[DFT (PBEsol)] amorphous SiO₂ with 4.1 OH/nm², band of the Si-O stretch of OH bonded to Si (the lower in wavenumber of 2 such; 2 modes per cell) at the reacting site after the step O-H* + Si(nPr)(OMe)3 → O-Si(OMe)3* + C3H8, cell area 1.5 nm² (remark: not checked against measurements; one small patch, and a learned potential made the glass; the product may have lower forms; rough, from few k-points): I_IR per cell (in-plane, x + y) = 720 km/mol